Simulation summary

Within r²SCAN, Y$_2$ZrAu$_6$ (C2/m) is found to have an average interband dielectric loss factor ε″ over the 800–2500 nm band of 36.
SnTaS4 (C2/m) was studied in r²SCAN+rVV10, where its average interband dielectric loss factor ε″ over the 800–2500 nm band equals 6.3.
Ca3PtGa3Si2 (P-62m) was studied in r²SCAN, where its average interband dielectric loss factor ε″ over the 800–2500 nm band equals 17.
Ta$_2$MnRu (P4/mmm) was studied in r²SCAN, where its average interband dielectric loss factor ε″ over the 800–2500 nm band equals 24.